Calculated properties

According to GGA-PBEsol, the [001] step on the (110) surface of tungsten disilicide (C11b structure, unreconstructed, one layer high, from the vicinal (320) surface with terraces 11.3 Å wide) has a decrease in step formation energy per step period upon structural relaxation of 154 meV, an excess broken bonds over the flat terrace per repeat unit of the step edge (bond length ≤ 3.13 Å) of 6, a repeat distance along the step of 7.82 Å and a step height h of 2.27 Å.

According to r2SCAN+rVV10, m-phase Hf0.5Zr0.5O2 (P21/c) containing yttrium at 9.38% and vanadium at 9.38% of all cations (stress-free, one quasi-random Hf13Zr13Y3V3O64 cell) has an average AIM (Bader) charge of Y of 2.23 e, an average AIM (Bader) charge of Hf of 2.72 e, an average AIM (Bader) charge of Zr of 2.68 e, an average AIM (Bader) charge of V of 2.36 e and an average AIM (Bader) charge of O of -1.31 e.

At the RPBE on r2SCAN geometries level, the recoil ejection of Al from the surface of surface obtained by adding 29.0 F atoms per nm² to bare Al(111) (kick along the outward normal to the Al atom, which has 6 Al-F and 3 Al-Al bonds to the surface and lies 0.98 Å below the highest atom, 0.83 nm² cell at 0 K) (remark: the same calculation in r2SCAN missed its lab check on differences between elements' cohesive energies) shows an E_removal (neutral Al to infinite separation, unrelaxed) of 15.24 eV.

At the r²SCAN level, a Zn atom (bonded to 4 O; 2.53 Å from the defect) (the higher in shift of 2 such) at an O vacancy holding two H (charge +2; as one H on metal and a hydroxyl; the missing O was bonded to 1 Ga and 2 Zn; nearest metals Ga at 1.7 Å, Zn at 2.1 Å, Zn at 2.1 Å, Zn at 2.9 Å and Zn at 3.8 Å) in amorphous Ga-Zn oxide (Ga:Zn = 1:1) (remark: not checked against measurements; a learned potential made the glass; without the cell's charged background, about 0.2 eV higher per unit of positive charge; with the core hole its sign may differ) shows a Zn 1s binding energy shift without final-state effects, relative to the Zn average in the defect-free film of 0.53 eV and a Zn 1s binding energy shift in the initial-state approximation, relative to the same atom without the defect of 0.62 eV.

At the HSE level, interstitial H near the HfSiO4/Si(001) interface (0.1 Å into the Si from interface 2, the lower (001) face of Si against HfSiO4, bonded to 1 O at charge +1, bonded to 1 Si at charge -1) (remark: one site in one model; a metastable level; its rebonding leaves an atom further out short of a bond; this method missed its lab check; includes rebonding) shows a mass-weighted distortion ΔQ (+1/0) of 7.5 amu^½ Å.

At the transition-state theory with Eckart tunneling on ωB97M-V//ωB97X-D3(BJ) level, the gas-phase reaction Rh(Me-amd)(CO) + CH4 → RhH(Me-amd)(CH3)(CO) (Me-amd: N,N'-dimethylacetamidinate) (remark: this method missed its lab check on rates; overstated, as the saddle lies below the reactants; may be far slower at low pressure) shows a log10 k at 100 °C (high-pressure limit, k in cm³ molecule⁻¹ s⁻¹) of -12.3, a log10 k at 200 °C (high-pressure limit, k in cm³ molecule⁻¹ s⁻¹) of -12.5, a log10 k at 300 °C (high-pressure limit, k in cm³ molecule⁻¹ s⁻¹) of -12.5 and a log10 k at 400 °C (high-pressure limit, k in cm³ molecule⁻¹ s⁻¹) of -12.5.

At the r²SCAN level, an O atom (bonded to 3 Ga; 3.88 Å from the defect) at an O vacancy holding two H (charge +2; as one H on metal and a hydroxyl; the missing O was bonded to 2 Ga and 1 Zn; nearest metals Ga at 1.8 Å, Ga at 2.1 Å, Zn at 2.5 Å, Ga at 2.9 Å and Ga at 3.1 Å) in amorphous oxide of Ga and Zn in the atomic ratio 5:1 (remark: such values missed their lab check; a learned potential made the glass) shows a ¹⁷O C_Q of -4.72 MHz and an EFG asymmetry parameter η of 0.81.

According to DD-r2SCAN, N replacing O in monoclinic zirconium oxide in P21/c, no. 14 (on the O site with 3 Zr neighbours at a mean 2.09 Å, net spin 0 μB at charge +3 and 1 μB at charge +2, in a metastable form at charge +3) (remark: one charge is never the lowest (negative U); a lower electronic state was found; the host also self-traps holes; such barriers missed their lab check, and real ones can be far lower) has a classical hole-capture energy barrier from the crossing of the configuration-coordinate curves, initial charge +2 of 0.04 eV and a hole capture barrier from Marcus theory (initial charge state +2) of 0.05 eV.

At the binary-encounter-Bethe (BEB) theory on Hartree-Fock orbitals with an ωB97M-V threshold level, gaseous FeCp2 (name: bis(cyclopentadienyl)iron) (remark: not checked against measurements; its ionization threshold is unsure) shows a Maxwellian-averaged ionization rate coefficient at an electron temperature of 2 eV of 1.4e-15 m³/s, a Maxwellian-averaged ionization rate coefficient at an electron temperature of 3 eV of 8e-15 m³/s, a Maxwellian-averaged ionization rate coefficient at an electron temperature of 5 eV of 4.1e-14 m³/s and a Maxwellian-averaged ionization rate coefficient at an electron temperature of 10 eV of 1.8e-13 m³/s.

At the rev-vdW-DF2 level, the band of the scissor of CH2 bonded to C and O (mixed with the antisymmetric deformation of CH3 bonded to C; one mode per cell) at the reacting site after the step O-H* + SiMe3(OEt) → O-SiMe2(OEt)* + CH4 on amorphous SiO2 surface model (OH coverage = 4.1 nm⁻²) (1.5 nm² cell) (remark: not checked against measurements; one small patch, and a learned potential made the glass; the product may have lower forms) shows an I_IR per cell (E ⊥ surface) of 0.9 km/mol.

According to rev-vdW-DF2 on r2SCAN+rVV10 geometries, the reaction Sn-O + HBr → Sn-Br + H-O of one molecule with one Sn-O bond in amorphous phase of SnO2 (lowest found in a search over such bonds) (remark: the same calculation in r2SCAN+rVV10 missed its lab check on reaction energies; a learned potential made the glass; the search is unsure in glasses with a metal; includes a lasting rearrangement of the glass) has a ΔE_r with respect to the isolated gas molecule and the empty glass host (exothermic if < 0) of 0.18 eV.

According to r2SCAN ΔSCF, the complex formed by H at an interstitial site and La replacing Hf in ordered Hf0.5Zr0.5O2 in Pc, no. 7 (polar orthorhombic phase, Hf and Zr in alternate (001) planes, charge 0, atom: O with 2 Zr at 2.13 to 2.23 Å, 1 Hf at 2.17 Å and 1 La at 2.45 Å, 2.4 Å from the defect) (remark: such values missed their lab check) has an O 1s core-level shift relative to the same site in the perfect crystal of -0.33 eV, an O 1s core-level shift with respect to the site-averaged pristine bulk value of -0.10 eV, an initial-state O 1s binding-energy shift with respect to the corresponding site in the pristine crystal of -0.26 eV and a core-hole screening component of the oxygen 1s XPS chemical shift vs. the same crystallographic site in the defect-free crystal of -0.07 eV.

According to TASK, a W vacancy near the interface of h-BN on monolayer WSe2 (3.2 Å into the monolayer WSe2 from interface 2, at a site bonded to 6 Se) (remark: one site in one model; one charge is only metastable; includes a wider rearrangement of the stack; the carrier is trapped on other atoms nearby; not converged with the cell's size; the same calculation in HSE06 missed its lab check) has a trap energy above the valence band of 1L WSe2, -2/-3 transition of 1.97 eV.

At the r²SCAN level, an O atom (bonded to 2 In and 1 Zn; to 3 In and 1 Zn without the defect; 2.61 Å from the defect) at interstitial H (charge +1; as a hydroxyl; nearest metals In at 2.6 Å, In at 2.7 Å, In at 2.8 Å, In at 2.9 Å and In at 3.0 Å) in amorphous oxide of In and Zn in the atomic ratio 5:1 (remark: such values missed their lab check; a learned potential made the glass) shows a ¹⁷O C_Q of 3.32 MHz and an EFG asymmetry parameter η of 0.49.

According to ωB97M-V/SMD//B3LYP-D4, the aqueous cleavage of the Ga-O bond of Ga(OH)2(H2O)-OZn(OH)(H2O)2 (a cluster model of an oxide of In, Ga, Zn or Sn, such as IGZO or ITO) by H2O2 (keeping its O-O bond) (3 further explicit waters, etchant at 1 mol/L, a path on which the metal first binds the new group) (remark: this method missed its lab check; the change with temperature is unreliable; the metal has fewer neighbors than in many solids, so may react far more easily than its film; the metal may hold too few waters; ωB97M-V's barriers on metals are below measured ones; forms with a further bridge, which can be much lower, were left out) has a Δ‡G at 80 °C (greatest increase from the reactants or any preceding local minimum) of 36.6 kJ mol⁻¹ and a log10 of the Eyring rate constant per bond (s⁻¹) at 80 °C and 1 M etchant of 7.5.

At the rev-vdW-DF2 level, subsurface H interstitial in tetragonal MoSi2(110), Mo/Si-terminated (1.9 H atoms/nm², most stable site up to 2.15 Å deep) (remark: this method missed its lab check on pure metals) shows an absorption energy per H atom with respect to H2 gas (negative when exothermic) of 0.82 eV and an energy difference ΔE with respect to H at the surface adsorption site of 1.11 eV.

At the harmonic transition-state theory on optB88-vdW//rev-vdW-DF2 level, SiHCl3* → SiCl3* + H* on Br-precovered, Si-terminated TaSi2(10-12) (7.9 Br/nm²) (1.53 nm² cell) (remark: the same calculation in rev-vdW-DF2 missed its lab check on clean surfaces' barriers; the surface itself rearranges; the layer has a lower arrangement that the search missed; the barrier may be too high, as the path starts above the reactants' lowest state; the layer rearranges into a higher form than its reference, and a lower one may exist; may include a further rebuilding of the surface; may be too fast, as any rise to the separated fragments isn't counted) shows a log10 of the rate constant of the forward reaction in s⁻¹ at 200 °C of -9.7, a log10 of the rate constant of the forward reaction in s⁻¹ at 300 °C of -5.8 and a log10 of the rate constant of the forward reaction in s⁻¹ at 400 °C of -3.1.

At the r²SCAN level, diffusion of the pair of substitutional Sn and a vacancy on Cu sites in bulk θ-CuAl2 (remark: not checked against measurements; the defect's lowest form includes an antisite, and might come apart; a path might leave an antisite behind) shows an activation energy for migration of 1.33 eV.

At the HSE06 ΔSCF on r2SCAN geometries level, a Ga atom (neighbours O at 1.84, 1.85 and 1.91 Å; H at 1.57 Å; nearest metal Zn at 2.96 Å; 1.57 Å from the defect) at interstitial H (charge -1; as H on metal; nearest metals Ga at 1.6 Å, Ga at 2.7 Å, Zn at 2.8 Å, Zn at 3.0 Å and Ga at 3.0 Å) in amorphous oxide of Ga and Zn in the atomic ratio 2:1 (remark: not checked against measurements; a learned potential made the glass; usually not the lowest form at this charge; includes a lasting rearrangement of the glass; without the cell's charged background, about 0.2 eV higher per unit of positive charge) shows a ΔBE(Ga 2p) relative to the Ga mean in the defect-free film of -0.48 eV.

At the HSE06 on r2SCAN geometries level, a Zn atom (bonded to 4 O; 3.89 Å from the defect) at an O vacancy (charge 0; the missing O was bonded to 1 Ga and 2 Zn; nearest metals Zn at 1.6 Å, Zn at 1.6 Å, Ga at 1.6 Å, Zn at 3.3 Å and Zn at 3.4 Å) in amorphous oxide of Ga and Zn in the atomic ratio 1:2 (remark: such values missed their lab check; a learned potential made the glass) shows a C_Q(⁶⁷Zn) of 24.5 MHz.

According to r²SCAN, one excess In atom in titanium monocarbide in Fm-3m, no. 225 (having taken the site of one C, which it pushed off) has an In Bader charge of 0.11 e, a magnetic moment on the In atom of 0 μB, a trace of the relaxation volume tensor of 24.9 Å^3, a shortest In-C interatomic distance of 2.20 Å and a shortest In-Ti interatomic distance of 2.42 Å.

At the binary-encounter-Bethe (BEB) theory on G0W0 levels//ωB97X-D3(BJ) level, gaseous SnO(OH) (name: hydroxooxotin) (remark: not checked against measurements) shows a peak position of the electron-impact ionization cross section of 78 eV.

According to RPBE ΔSCF on r2SCAN+rVV10 geometries, a C atom (bonded to H and 2 C, and to Pt of the surface) of intact adsorbed hexafluoroacetylacetone (enol) on adsorbate-free Pt(111) (coverage 0.94 per nm²) (remark: not checked against measurements) has a core-level C 1s binding-energy shift (relative to C bonded to H and 2 C in gaseous Hhfac, after adding the adsorbate-free surface's work function) of -1.75 eV.

At the RPBE//rev-vdW-DF2 level, atomic I on Al-terminated Al3Ta(110) with 6.5 I per nm² preadsorbed (1.4 nm² cell) (remark: the same calculation in rev-vdW-DF2 missed its lab check on clean surfaces; the layer rearranges into a higher form than its reference, and a lower one may exist; an adsorbed state may be short-lived; the layer has a lower arrangement that the search missed) shows a binding energy to the surface (negative if bound) of -0.62 eV and a change in adsorption energy relative to the clean surface (positive = weaker binding) of 1.88 eV.

According to rev-vdW-DF2, a bilayer of GaSe-type In2SeTe (Se-In-In-Te from the bottom) in AbbA AccA stacking (sites lettered from the bottom, anions in capitals) (remark: not checked against measurements; sensitive to the choice of valence shells) has a relative energy with respect to AbbA BaaB stacking of 92.30 meV per unit cell and a d_int (distance between the layers' facing atomic planes) of 3.943 Å.

At the HSE level, Ga on Mo's site in free-standing monolayer 2H-MoSe2 (remark: such values missed their lab check) shows a (0/-) acceptor level above the valence band of 1.16 eV, a (0/-) acceptor level below the conduction band of 0.81 eV and a Fermi-level position of the 0/-1 charge-state transition, with the vacuum level as zero of -4.56 eV.

According to HSE, Ca on Al's site next to Cl on O's site in α-Al2O3 in R-3c (charge +2, spin 1, about C1 symmetry, nucleus: O with 4 Al at 1.87 to 2.24 Å and 1 O at 2.11 Å, with the most spin) has a ¹⁷O A-tensor eigenvalue of smallest magnitude of 16.0 MHz, a ¹⁷O principal hyperfine coupling constant (middle by magnitude) of 16.1 MHz, a largest-magnitude principal value of the ¹⁷O hyperfine tensor of -123 MHz and a core correction A_1c to the ¹⁷O Fermi-contact hyperfine coupling of 38.9 MHz.

At the HSE level, Ge replacing Se in zinc-blende ZnSe (remark: a further charge may be stable; a charge may not be stable) shows a highest stable charge state of 4 e.

According to rev-vdW-DF2//r2SCAN+rVV10, the reaction OH* + H2S → SH* + H2O (surface group's replacement) on hydroxylated (111) surface of bixbyite-type In2O3, bearing 3.4 bridging OH groups per square nanometre (1.78 nm² cell) (remark: not checked against measurements; a barrierless path may exist; the product isn't quite the equation's; the saddle may be that of another motion) has a ΔE‡ (from an intermediate) of 0.14 eV, a transition-state energy relative to the separated reactants of -0.47 eV, a barrier for the back reaction out of an intermediate of 0.51 eV and an overall barrier height, largest energy difference between any state and a later, higher one, counting desorption of 0.41 eV.

At the TASK level, C on N's site near the interface of pseudomorphic Al0.25Ga0.75N on GaN(0001) (3.6 Å into the Al0.25Ga0.75N from interface 1, the Ga face, (0001), of GaN against Al0.25Ga0.75N) (remark: one site in one model; one charge is only metastable; the same calculation in HSE06 missed its lab check) shows a (+1/0) charge transition level above the VBM of GaN of -0.09 eV.

At the HISS level, F_O in amorphous In-Ga-Zn-O (In:Ga:Zn = 1:4:1) (at an O site originally bonded to Ga at 1.83 Å, Ga at 1.92 Å, Ga at 2.15 Å) (remark: a learned potential made the glass; not checked against measurements; one site in one model) shows a Fermi level, counted upwards from the conduction band minimum, at which the ion takes two electrons and parts into a neutral O vacancy and a distant ion (charge +1) of -0.18 eV.

At the r2SCAN-D4//ωB97X-D3(BJ) level, the gas-phase formation of Zr(CH3O)2Cl2 and HCl from Zr(CH3O)Cl3 and CH3OH by protonolysis (remark: the same calculation in ωB97M-V missed its lab check on transition metals' reaction enthalpies) shows a ΔH of reaction at 298 K of 10.3 kJ mol⁻¹.